DFT results

monoclinic SnGe6SeTe6 (Cm, No. 8), +3% uniaxial strain along [100] by DFT (PBEsol) → hole conductivity effective mass (directional harmonic mean) 0.219 m0
BiSb5Te9, sheet by DFT (PBE) → hole conductivity effective mass (directional harmonic mean) 0.549 m0
Sc2In3Al2N7 (R3m), +1.5% uniaxial strain along [0001], other dimensions held by DFT (PBEsol) → hole conductivity effective mass (directional harmonic mean) 0.583 m0, total energy per atom referenced to zero strain 3.048 meV/atom, uniaxial stress (tension positive) 6.177 GPa
cubic SnHfSr2O6 (Fm-3m, No. 225), on the lattice of Sr2HfGeO6 by r²SCAN+D3(BJ)-ATM (remark: doubtful) → hole conductivity effective mass (directional harmonic mean) 1.130 m0
monoclinic La3Cs3Si2Br4 (Cc, No. 9) by r2SCAN meta-GGA → hole conductivity effective mass (directional harmonic mean) 1.812 m0
orthorhombic Ag4RbCsI6 (Amm2, No. 38) by DFT (PBEsol) → hole conductivity effective mass (directional harmonic mean) 0.688 m0
orthorhombic ZrHf3O8 (Pmm2, No. 25), +1.6% biaxial strain in the (100) plane by rSCAN (remark: doubtful) → hole conductivity effective mass (directional harmonic mean) 1.237 m0
orthorhombic BiSrO2I (Cmcm, No. 63), -1.5% uniaxial strain along [100] by PBEsol+D3 → hole conductivity effective mass (directional harmonic mean) 1.637 m0, total energy per atom referenced to zero strain 1.596 meV/atom, uniaxial stress (tension positive) -1.539 GPa
orthorhombic ZnBe2H6 (C222, No. 21) by r2SCAN meta-GGA → hole conductivity effective mass (directional harmonic mean) 1.115 m0
Zr2S3Se, sheet by r2SCAN meta-GGA (remark: doubtful) → hole conductivity effective mass (directional harmonic mean) 1.236 m0
monoclinic Zn2Mg2STe3 (Pm, No. 6) by PBE+D3(BJ) → hole conductivity effective mass (directional harmonic mean) 0.295 m0
monoclinic Mo2W2SSe7 (Pm, No. 6), +4.5% biaxial strain in the (001) plane, other dimensions held by PBE+D3(BJ) → hole conductivity effective mass (directional harmonic mean) 0.728 m0, total energy per atom referenced to zero strain 52.53 meV/atom, mean in-plane stress σ∥ (positive = tensile) 9.003 GPa